DFT results

Sr₄CrFeO₆ [C2/m] (+1.6% uniaxial strain along [001]) was studied in DFT (r2SCAN), where its longest Sr–X distance (X = first-shell neighbor) equals 2.676 angstrom and its average transverse strain equals -0.353 %.